| compound | case | functional | remark | transition-state energy relative to the adsorbed state [eV] | transition-state energy relative to the separated reactants [eV] | reverse barrier height with respect to the products in their adsorbed state [eV] | Ea,overall incl. desorption (largest energy increase from any state to a later one) [eV] |
|---|---|---|---|---|---|---|---|
| α-cristobalite SiO2(101) with 4.9 Q3 silanols (single Si-OH) per nm² | reaction O-InMe2* + H2O + H2O → O-InMe(OH)* + CH4 + H2O (co-reactant's ligand exchange; following O-H* + InMe3 → O-InMe2* + CH4; the grafted In is bonded to one O and one OH of the surface), surface cell area 1.63 nm² | rev-vdW-DF2//r²SCAN+rVV10 | r2SCAN+rVV10 missed its lab check on barriers | 1.11 | -0.11 | 1.72 | 1.12 |